Simulation summary

SiO2 (amorphous, surface OH: 4.1 nm⁻²), band of the torsion of OH bonded to Si (mixed with the rock of CH3 bonded to N; the higher in wavenumber of 2 such; one mode per cell) at the reacting site after the step O-H* + SiMe3(NMe2) → O-SiMe2(NMe2)* + CH4, simulation cell of 1.5 nm² / rev-vdW-DF2 (remark: such values missed their lab check in r2SCAN+rVV10; one small patch, and a learned potential made the glass; the product may have lower forms) / harmonic wavenumber: 1045 cm-1
H/Si(110) (H-capped everywhere but the reacting site), band of the bend of SiH bonded to Ge and two Si (2 modes per cell) at the reacting site before the step GeH3* → GeH* + H2(g) (at two bonded surface atoms (Ge-GeH3 and Ge-H)), simulation cell of 1.3 nm² / PBEsol / harmonic wavenumber (intensity-weighted mean): 590 cm-1